DFT results

We ran r2SCAN ΔSCF on a defect pair of O incorporated on the C sublattice and P incorporated on the Si sublattice in 4H-silicon carbide (4H polytype, charge +1, on the Si site with 4 C at 1.88 to 1.89 Å and the C site with 4 Si at 1.88 to 1.90 Å, atom: P with 3 C at 1.84 to 1.85 Å, part of the defect) (remark: such values missed their lab check, which had only other elements) and found that its P 2p core-level binding energy shift relative to substitutional P on the Si site in charge state +1 is -2.20 eV, its P 2p initial-state CLS vs. P_Si (q = +1) is -2.05 eV and its final-state component of the P 2p CLS (vs. P_Si with q = +1) is -0.15 eV.

When a defect pair of an In vacancy and H at an interstitial site in ZB indium phosphide (charge -2, atom: P with 3 In at 2.52 to 2.53 Å, 2.2 Å from the defect) is calculated with PBEsol ΔSCF on r2SCAN geometries (remark: such values missed their lab check, which had only other elements; one k-point can split like atoms by about 0.3 eV), the P 2p core-level shift relative to the perfect crystal is -0.94 eV.

When P on Si's site in β-Si3N4 (P63/m) (charge -1, atom: P with 3 N at 1.72 to 1.77 Å, part of the defect) is calculated with r2SCAN ΔSCF (remark: such values missed their lab check, which had only other elements), the P 2p core-level binding energy shift relative to substitutional P on the Si site in charge state +1 is -3.43 eV, the P 2p initial-state CLS vs. P_Si (q = +1) is -3.35 eV and the final-state component of the P 2p CLS (vs. P_Si with q = +1) is -0.08 eV.

We ran PBEsol ΔSCF on r2SCAN geometries on a defect pair of O incorporated on the Se sublattice and P incorporated on the Se sublattice in 2H-tungsten diselenide (2H polytype, at the measured lattice, charge -1, atom: P with 3 W at 2.44 Å and 1 O at 2.81 Å, part of the defect) (remark: such values missed their lab check, which had only other elements) and found that its P 2p core-level binding energy shift relative to substitutional P on the Se site in charge state -1 is 0.04 eV.

When a defect pair of P incorporated on the N sublattice and a N vacancy in wurtzite gallium nitride (P63mc) (charge +1, atom: P with 4 Ga at 2.21 to 2.23 Å, part of the defect) is calculated with r2SCAN ΔSCF (remark: such values missed their lab check, which had only other elements), the P 2p core-level binding energy shift relative to substitutional P on the Ga site in charge state +2 is -5.71 eV, the P 2p initial-state CLS vs. P_Ga (q = +2) is -5.17 eV and the final-state component of the P 2p CLS (vs. P_Ga with q = +2) is -0.54 eV.

We ran r2SCAN ΔSCF on a defect pair of Mg incorporated on the Si sublattice and P incorporated on the Si sublattice in α-quartz silica (charge -1, atom: P with 4 O at 1.47 to 1.56 Å, part of the defect) (remark: such values missed their lab check, which had only other elements) and found that its P 2p core-level binding energy shift relative to substitutional P on the Si site in charge state +1 is -2.53 eV, its P 2p initial-state CLS vs. P_Si (q = +1) is -2.57 eV and its final-state component of the P 2p CLS (vs. P_Si with q = +1) is 0.04 eV.

We ran HSE06 ΔSCF on r2SCAN geometries on the P–vacancy pair in α-germanium (at the measured lattice, charge -3, atom: P with 3 Ge at 2.38 to 2.39 Å, part of the defect) (remark: such values missed their lab check, which had only other elements; one k-point can split like atoms by about 0.3 eV) and found that its P 2p core-level binding energy shift relative to substitutional P on the Ge site in charge state +1 is -1.59 eV.

When P incorporated on the Si sublattice in sinoite (disilicon dinitride oxide) (charge -1, atom: P with 1 O at 1.61 Å and 2 N at 1.76 to 1.78 Å, part of the defect) is calculated with r2SCAN ΔSCF (remark: such values missed their lab check, which had only other elements), the P 2p core-level binding energy shift relative to substitutional P on the Si site in charge state +1 is -3.89 eV, the P 2p initial-state CLS vs. P_Si (q = +1) is -3.82 eV and the final-state component of the P 2p CLS (vs. P_Si with q = +1) is -0.07 eV.

When P on Ga's site in zinc-blende GaP (F-43m) (charge +2, atom: P with 4 P at 2.24 Å, part of the defect) is calculated with HSE06 ΔSCF on r2SCAN geometries (remark: such values missed their lab check, which had only other elements), the P 2p core-level shift relative to the perfect crystal is 3.69 eV.

We ran HSE06 ΔSCF on r2SCAN geometries on a defect pair of P incorporated on the Ge sublattice and a Si vacancy in zinc blende SiGe (an ordered alloy, charge +1, atom: P with 3 Si at 2.29 to 2.31 Å, part of the defect) (remark: such values missed their lab check, which had only other elements; one k-point can split like atoms by about 0.3 eV) and found that its P 2p core-level binding energy shift relative to substitutional P on the Ge site in charge state +1 is -1.25 eV.

We ran r2SCAN ΔSCF on P incorporated on the Al sublattice in wurtzite aluminum nitride (charge 0, atom: P with 3 N at 1.78 Å, part of the defect) (remark: such values missed their lab check, which had only other elements) and found that its P 2p core-level binding energy shift relative to substitutional P on the Al site in charge state +2 is -3.31 eV, its P 2p initial-state CLS vs. P_Al (q = +2) is -3.22 eV and its final-state component of the P 2p CLS (vs. P_Al with q = +2) is -0.09 eV.

When a P atom (bonded to 4 In at 2.55 to 2.56 Å; 8.2 Å into the InP from the interface) in a stack of In0.5Ga0.5As grown pseudomorphically on InP(001) is calculated with PBEsol ΔSCF on HSE06 geometries (remark: atoms' shifts narrowly missed their lab check; one small model of the interface; the alloy is an ordered stand-in), the P 2p CLS vs. mean BE inside InP is 0.00 eV, the initial-state P 2p CLS (vs. InP interior average) is 0.00 eV and the P 2p binding-energy shift due to final-state effects (reference: average line inside the InP) is 0.00 eV.

When a P atom (bonded to 3 Ga at 2.39 to 2.40 Å and 1 In at 2.53 Å; 0.7 Å into the In0.5Ga0.5P from the interface) in a stack of In0.5Ga0.5P grown pseudomorphically on GaAs(001) is calculated with PBEsol ΔSCF on HSE06 geometries (remark: atoms' shifts narrowly missed their lab check; one small model of the interface; the alloy is an ordered stand-in), the P 2p CLS vs. mean BE inside In0.5Ga0.5P is 0.08 eV, the initial-state P 2p CLS (vs. In0.5Ga0.5P interior average) is 0.09 eV and the P 2p binding-energy shift due to final-state effects (reference: average line inside the In0.5Ga0.5P) is -0.01 eV.